Computed values

| crystal | symmetry | system | theory | result |
|---|---|---|---|---|
| Na7SBr2 | P4/mmm | - | r²SCAN+rVV10 | contrast of the reflectance between polarisations at 633 nm 1 points |
| Gd2Mn2Ni5Cu3 | R3m | - | r2SCAN | net magnetic moment 0.39 μB/atom |
| SnGe2Te3 | Cm | - | r²SCAN+rVV10 | formation energy -0.12 eV/atom |
| ScWB4 | Pbam | temperature: 600, bands: hse06, doping: 20 | Boltzmann transport in two models of scattering (r²SCAN's bands fitted to HSE06's, with spin-orbit coupling) | two-signed Seebeck coefficient at 600 K 48 μV/K |